cubic Ge (space group Fd-3m), shear displacement of 1/2[1-10] across the (111) slip plane, shuffle set, p = 10×10²⁰ cm⁻³ / PBEsol on r2SCAN geometries (remark: not checked against measurements) / γus (normal relaxation only) 1219 mJ/m²
cubic CdTe (space group F-43m), shear displacement of 1/2[1-10] across the (111) slip plane, on the shuffle plane / HSE06 on r2SCAN geometries (remark: not checked against measurements) / γus (normal relaxation only) 511 mJ/m²
hexagonal TiB2 (space group P6/mmm), [0001](11-20) slip, slip between atomic layers separated by 1.51 Å / r2SCAN (remark: not checked against measurements) / γ_usf, relaxed parallel as well as perpendicular to the slip plane 4496 mJ/m² / u_max/u_slip on the γ-line, relaxed both normal to the plane and sideways 0.5
cubic ZnS (space group F-43m), shear displacement of 1/2[1-10] across the (111) slip plane, shuffle-type slip, 2×10²⁰ e⁻/cm³ of free carriers / LDA on r2SCAN geometries (remark: not checked against measurements) / γ_usf, relaxed parallel as well as perpendicular to the slip plane 841 mJ/m²
MgO (space group Fm-3m), slip by 1/2[1-10] on (110), under 2% tensile biaxial strain in the plane / HSE06 on r2SCAN geometries (remark: not checked against measurements) / γus (normal relaxation only) 887 mJ/m²
hexagonal CdSe (space group P6_3mc), shear displacement of 1/3[1-100] across the (0001) slip plane, glide-set slip / LDA on r2SCAN geometries (remark: not checked against measurements) / γus (normal relaxation only) 666 mJ/m² / generalised stacking fault energy at complete slip, with relaxation restricted to the normal direction 0.7 mJ/m²
hexagonal SiC (space group P6_3mc), shear displacement of 1/3[2-1-10] across the (0001) slip plane, on the shuffle plane / PBEsol on r2SCAN geometries (remark: not checked against measurements) / γus (normal relaxation only) 3851 mJ/m²
cubic GaN (space group F-43m), shear displacement of 1/2[110] across the (001) slip plane, slip between atomic layers separated by 1.12 Å / PBEsol on r2SCAN geometries (remark: not checked against measurements) / γ_usf, relaxed parallel as well as perpendicular to the slip plane 4590 mJ/m²
cubic Cu3Pt (space group Pm-3m), shear displacement of 1/2[1-10] across the (111) slip plane, slip between atomic layers separated by 2.13 Å / LDA on r2SCAN geometries (remark: not checked against measurements) / γ_usf, relaxed parallel as well as perpendicular to the slip plane 326 mJ/m²
orthorhombic HfSi2 (space group Cmcm), [100](010) slip, glide-plane interlayer distance 1.55 Å, c the shortest and b the longest cell axis / LDA on r2SCAN geometries (remark: not checked against measurements) / γus (normal relaxation only) 2111 mJ/m²
AlAs (space group F-43m), slip by 1/6[11-2] on (111), in the glide set, under 2% compressive biaxial strain in the plane / PBEsol on r2SCAN geometries (remark: not checked against measurements) / γus (normal relaxation only) 1385 mJ/m² / generalised stacking fault energy at complete slip, with relaxation restricted to the normal direction 8.8 mJ/m²
hexagonal Hf (space group P6_3/mmc), shear displacement of 1/3[-12-10] across the (10-10) slip plane / r2SCAN (remark: not checked against measurements) / γus (normal relaxation only) 402 mJ/m² / fractional slip displacement at the energy maximum, relaxed only along the plane normal 0.38 / peak restoring shear stress from the GSFE curve, normal-only relaxation 5.15 GPa
orthorhombic TiSi2 (space group Cmcm), [10-1](010) slip, slip between atomic layers separated by 1.58 Å, b > c > a / r2SCAN (remark: not checked against measurements) / γ_usf, relaxed parallel as well as perpendicular to the slip plane 1794 mJ/m² / u_max/u_slip on the γ-line, relaxed both normal to the plane and sideways 0.75
hexagonal BN (space group P6_3mc), shear displacement of 1/3[-12-10] across the (10-10) slip plane, glide between the more closely spaced pair of atomic layers, 0.73 Å apart / r2SCAN (remark: not checked against measurements) / γ_usf, relaxed parallel as well as perpendicular to the slip plane 3204 mJ/m² / u_max/u_slip on the γ-line, relaxed both normal to the plane and sideways 0.3
cubic ZnSe (space group F-43m), shear displacement of 1/2[1-10] across the (111) slip plane, shuffle plane, 3% tension along the slip-plane normal, work done against that constant stress included / PBEsol on r2SCAN geometries (remark: not checked against measurements) / γus (normal relaxation only) 798 mJ/m²
cubic HfN (space group Fm-3m), shear displacement of 1/2[1-10] across the (110) slip plane, 2% biaxial tensile strain in the plane / LDA on r2SCAN geometries (remark: not checked against measurements) / γus (normal relaxation only) 1499 mJ/m²
InN (space group P63mc), slip by 1/3[-12-10] on (10-10), between atomic planes 2.05 Å apart, with 10×10²⁰ free electrons per cm³ / LDA on r2SCAN geometries (remark: not checked against measurements) / γus (normal relaxation only) 1457 mJ/m²
InAs (space group F-43m), slip by 1/2[1-10] on (111), in the shuffle set, under 2% compressive biaxial strain in the plane / HSE06 on r2SCAN geometries (remark: not checked against measurements; the cell has little or no gap) / γus (normal relaxation only) 854 mJ/m²
cubic IrAl (space group Pm-3m), shear displacement of 1/2[1-11] across the (110) slip plane, ε∥ = −2% (biaxial, in-plane, tension positive) / PBEsol on r2SCAN geometries (remark: not checked against measurements; the energy rises all the way to the end) / γus (normal relaxation only) 1198 mJ/m²
NbC (space group Fm-3m), slip by 1/2[1-10] on (111) / r2SCAN (remark: not checked against measurements) / γus (normal relaxation only) 2500 mJ/m² / fractional slip displacement at the energy maximum, relaxed only along the plane normal 0.5 / peak restoring shear stress from the GSFE curve, normal-only relaxation 31.74 GPa
cubic GaP (space group F-43m), shear displacement of 1/2[1-10] across the (111) slip plane, shuffle-type slip, 2×10²⁰ e⁻/cm³ of free carriers / r2SCAN (remark: not checked against measurements) / γus (normal relaxation only) 1508 mJ/m² / fractional slip displacement at the energy maximum, relaxed only along the plane normal 0.5 / peak restoring shear stress from the GSFE curve, normal-only relaxation 13.02 GPa
hexagonal AlN (space group P6_3mc), [0001](10-10) slip, slip between atomic layers separated by 1.79 Å / PBEsol on r2SCAN geometries (remark: not checked against measurements; a relaxation didn't converge; the crystal came apart on this path, so it's no barrier to slip) / γus (normal relaxation only) 5184 mJ/m²
RuAl (space group Pm-3m), slip by [001] on (110), under 2% tensile biaxial strain in the plane / LDA on r2SCAN geometries (remark: not checked against measurements) / γus (normal relaxation only) 1298 mJ/m²
hexagonal MoP (space group P-6m2), shear displacement of 1/3[2-1-10] across the (01-11) slip plane / r2SCAN (remark: not checked against measurements) / γ_usf, relaxed parallel as well as perpendicular to the slip plane 2047 mJ/m² / u_max/u_slip on the γ-line, relaxed both normal to the plane and sideways 0.52